Formula, Symmetry, Theory, Calculated electronic band gap [eV]
calcite-type gallium orthoborate, -, hybrid DFT (HSE06), 6.26
YCl₃ (yttrium(III) chloride), C2/m, GW (G0W0@r2SCAN), 7.81